Calculated properties

## Cu at the Σ7 (321)[-111] symmetric tilt grain boundary in bcc Mo, most stable interstitial site, one solute atom per 0.93 nm²
DFT (r2SCAN) results
remark: this method missed its lab check
segregation energy from a substitutional site in bulk Mo (negative if bound): -0.15 eV